When a surface Ge atom (bonded to 3 Ge, and to Cl of the adsorbate; 1.7 Å below the adsorbate-free surface's top heavy atom) beside reacted ZrCl4 (split into Cl3HOZr (with OH from the slab, on O) and Cl (on Ge)) on germanium (100) surface (2×1) whose dimers each carry one hydrogen atom and one OH group, with all the groups on the same side of the row (areal coverage of 0.78 per square nanometer) is calculated with r2SCAN+rVV10 (remark: other products may be lower), the smallest bonded Ge–Ge distance is 2.44 angstrom, the longest Ge–Ge bond is 2.50 angstrom and the d(Ge–Cl_ads) is 2.21 angstrom.